According to r2SCAN on HSE06 geometries, a N_O-Al_Zr pair in HfZrO₄ (space group Pc, #7) (polar orthorhombic phase, Hf and Zr in alternate (001) planes, charge +3, spin 1/2, on the O site with 1 Hf and 2 Zr at a mean 2.11 Å, about C1 symmetry, nucleus: Hf with 7 O at 2.06 to 2.30 Å, 3.1 Å from the atom with the most spin) (remark: the isotropic part lacks core polarization) has a ¹⁷⁷Hf isotropic hyperfine parameter a_iso of 21.1 MHz and a ¹⁷⁷Hf dipolar HFC A_dip (A∥ = A_iso + 2A_dip) of 2.89 MHz. According to GGA-PBEsol, the band of the symmetric Si-Cl stretch of Cl bonded to Si (mixed with the Ge-Si stretch of Si bonded to three Cl and Ge; one mode per cell) at the reacting site after the step SiHCl3(g) → SiCl3* + H* (at the two atoms of one dimer (bare Ge and bare Ge)) on clean 2×1-reconstructed Si(001) surface (slab model with a cell area of 2.4 nm²) (remark: not checked against measurements; the product may have lower forms; rough, from few k-points) has an absolute IR intensity A per cell (E ∥ surface, both directions summed) of 210 km/mol. According to ωB97X-D3(BJ), the TS of the protolysis Mo(OH)F₅(g) + H₂O(g) → Mo(OH)₂F₄(g) + HF(g) (reaction path with 2S+1 = 1) has a H···F separation in the nascent bond of 1.09 Å and a MBO of the forming H–F bond of 0.56. At the B3LYP-D4/C-PCM level, the second transition state in the aqueous cleavage of the Si-O bond of SiF3-OZr(OH)3 (a cluster model of a silicate of Zr) by F⁻ (3 further explicit waters, etchant at 1 mol/L, associative path; at this point: 2 H transfers) shows a d(Si–O) for the bond to the leaving group of 1.640 Å and a magnitude of the imaginary wavenumber of 925 cm-1.